{"compound": "cyclo-CCCHCH(O)CH_ads at the Rh(100) surface", "method": "rev-vdW-DF2", "minimum adsorbate–surface O–Rh distance [Å]": 2.14, "minimum adsorbate–surface C–Rh distance [Å]": 2.03, "r(O–C) within the adsorbate [Å]": 1.48, "longest C-H bond length in the adsorbate [Å]": 1.10, "longest intra-adsorbate C-C bond length [Å]": 1.54}